Calculated properties

At the vdW-DF-C09 level, Ga-site Zn in tetragonal Zr5Co2Ga [I4/mcm] (site fraction 1/4) shows a DOS near E_F (about ±0.4 eV) of 1.186 states/eV per atom. According to LDA, niggliite (PtSn) has a DOS near E_F (about ±0.4 eV) of 0.362 states/eV per atom. At the r2SCAN+D3(BJ)-ATM level, a neutral Sc-site vacancy in trigonal YScPd [P31m] (27-site supercell) shows a DOS near E_F (about ±0.4 eV) of 1.012 states/eV per atom. At the PBEsol level, Fe-site Ru in tetragonal Mn3FeAl4 [P4/mmm] (site fraction 1/4) shows a DOS near E_F (about ±0.4 eV) of 0.857 states/eV per atom, a near-E_F spin polarization of -46.19 %, a net μ_spin per cell of 23.99 μ_B and a maximum local spin moment of 2.110 μ_B. According to HSE06, B-site N (site 3 of 3) in tetragonal gadolinium tetraboride (GdB4) [P4/mbm] (site fraction 1/32) has a DOS near E_F (about ±0.4 eV) of 0.116 states/eV per atom, a near-E_F spin polarization of -1.23 %, a net μ_spin per cell of 56.28 μ_B and a maximum local spin moment of 7.022 μ_B. According to r2SCAN+rVV10, tetragonal ordered Zr0.5Ti1.5Mn [P4/mmm] has a DOS near E_F (about ±0.4 eV) of 1.063 states/eV per atom. At the rev-vdW-DF2 level, Mo3Ga4 [Immm] shows a DOS near E_F (about ±0.4 eV) of 0.573 states/eV per atom. According to PBEsol+D3(BJ), orthorhombic AgAu5Cu10 [Immm] has a DOS near E_F (about ±0.4 eV) of 0.261 states/eV per atom. At the PBEsol level, tetragonal CaLa2SbN [P4/mmm] shows a DOS near E_F (about ±0.4 eV) of 0.668 states/eV per atom. At the r2SCAN+SOC level, a neutral La-site vacancy in tetragonal La2Ir4GaAs3 [P-4m2] (30-site supercell) shows a DOS near E_F (about ±0.4 eV) of 0.492 states/eV per atom. According to r2SCAN, a neutral Ge vacancy (site 1 of 3) in Sr2PtZn3Ge4 [P-4m2] (30-atom cell) has a DOS near E_F (about ±0.4 eV) of 0.320 states/eV per atom. At the PBEsol level, Al substituting for Co (site 2 of 3) in Fe7Co5Ni2 [P4/mmm] (20% Al) shows a DOS near E_F (about ±0.4 eV) of 0.979 states/eV per atom, a near-E_F spin polarization of -62.06 %, a net μ_spin per cell of 25.59 μ_B and a maximum local spin moment of 2.774 μ_B. According to BEEF-vdW, S substituting for Se (site 2 of 2) in La8GeSe7 [I4/mmm] (1 in 14) has a DOS near E_F (about ±0.4 eV) of 0.643 states/eV per atom. According to HSE12s, orthorhombic Ti12C3ON2 [Cmm2] has a DOS near E_F (about ±0.4 eV) of 0.372 states/eV per atom. At the HSE03 level, Al-site Sn in cubic Nb6PtAl [Pm-3] (site fraction 1/4) shows a DOS near E_F (about ±0.4 eV) of 0.995 states/eV per atom. According to r2SCAN, vanadium-site Hf in A15 V3Pt (Hf doping level: 16.7%) has a DOS near E_F (about ±0.4 eV) of 1.072 states/eV per atom. According to r2SCAN, Te substituting for Se in Sc4As3Se [Cmmm] (1 in 4) has a DOS near E_F (about ±0.4 eV) of 0.269 states/eV per atom. At the AM05 level, Pt substituting for Ir in YIrAsO [P4/nmm] (1 in 8) shows a DOS near E_F (about ±0.4 eV) of 0.358 states/eV per atom. At the HSE06 level, Mo-site Cr in orthorhombic Zr3MoSi2 [Pmc21] (site fraction 1/4) shows a DOS near E_F (about ±0.4 eV) of 0.461 states/eV per atom, a near-E_F spin polarization of 0.45 %, a net μ_spin per cell of 0.114 μ_B and a maximum local spin moment of 3.419 μ_B. According to MS-PBEl, a neutral Sn-site vacancy (site 2 of 3) in triclinic Ti2Sn3SSe9 [P1] (30-site supercell) has a DOS near E_F (about ±0.4 eV) of 0.351 states/eV per atom. At the r2SCAN level, O-site Cl (6-fold site) in orthorhombic SrCu2O3 [Cmmm] (site fraction 1/18) shows a DOS near E_F (about ±0.4 eV) of 0.311 states/eV per atom. According to HSE06, neutral antisite Rh on the Si sublattice in tetragonal Sr2RuRhSi2 [P-4m2] (24-site supercell) has a DOS near E_F (about ±0.4 eV) of 0.369 states/eV per atom. At the HISS level, Ta-site vanadium (next to 8 Mo and 6 Ta) in tetragonal Ta3Mo5 [I4mm] (site fraction 1/12) shows a DOS near E_F (about ±0.4 eV) of 0.431 states/eV per atom. At the HSE06 level, a neutral Ba vacancy (next to 3 Ag and 4 Cu) in Ba4Ag3Cu [Pmm2] (32-atom cell) shows a DOS near E_F (about ±0.4 eV) of 0.612 states/eV per atom.